Q: What does r2SCAN give for PrCo2In (#51)?
A: The formation energy is -0.2 eV per atom.

Q: What does r2SCAN give for Ca$_{2}$Zn$_{7}$Al (P$\bar{4}$m2, No. 115)?
A: The formation energy is -0.3 eV per atom.

Task: estimate the r2SCAN+rVV10 result for Ba$_{2}$Bi$_{2}$O$_{2}$Te$_{3}$ (C2/m, No. 12).
Answer: formation energy -1.6 eV per atom

Q: What does r2SCAN give for Ca$_{2}$InSbO$_{6}$ (R3, No. 146)?
A: The formation energy is -2.4 eV per atom.

Task: estimate the r2SCAN result for SrAg$_{8}$Ga$_{4}$ (I4/mmm, No. 139).
Answer: formation energy -0.1 eV per atom

Task: estimate the r2SCAN result for CaMn$_{3}$Ti$_{4}$O$_{12}$ (Im$\bar{3}$, No. 204).
Answer: formation energy -2.9 eV per atom

Task: estimate the r2SCAN result for Fe4CoSi (P4/mmm).
Answer: formation energy -0.2 eV per atom

Q: What does r2SCAN give for ScIn$_{7}$ (P4/mmm, No. 123)?
A: The formation energy is -0.2 eV per atom.

Task: estimate the rev-vdW-DF2 result for Sb$_{3}$Te$_{2}$Se (P$\bar{3}$m1, No. 164).
Answer: formation energy -0.1 eV per atom

Q: What does r2SCAN+rVV10 give for Cs$_{2}$Mg$_{2}$Te$_{3}$ (C2/m, No. 12)?
A: The formation energy is -1.2 eV per atom.

Q: What does r2SCAN give for La$_{3}$Mn$_{2}$S$_{6}$Br (P2$_{1}$, No. 4)?
A: The formation energy is -2.0 eV per atom.

Q: What does r2SCAN give for Be$_{2}$Ge$_{2}$As$_{3}$P (C2, No. 5)?
A: The formation energy is -0.3 eV per atom.

Q: What does r2SCAN give for Ti$_{4}$SiN$_{2}$ (Cmcm, No. 63)?
A: The formation energy is -1.4 eV per atom.

Q: What does r2SCAN give for CrB-type MnB?
A: The formation energy is -0.5 eV per atom.
When MnB (Pnma) is measured, the formation enthalpy is -75.31 kJ/mol, or -0.3903 eV/atom (298 K).

Q: What does r2SCAN give for Zn2VO4 (P4122)?
A: The formation energy is -2.0 eV per atom.

Task: estimate the r2SCAN+rVV10 result for Al$_{2}$CS (R$\bar{3}$m, No. 166).
Answer: formation energy -0.7 eV per atom